DFT results

We ran DFT (LDA) on LaMnAl6 in P4/mmm, no. 123 and found that its lowest q = 0 optical phonon frequency ν_opt (minus sign if imaginary) is 86.84 cm⁻¹.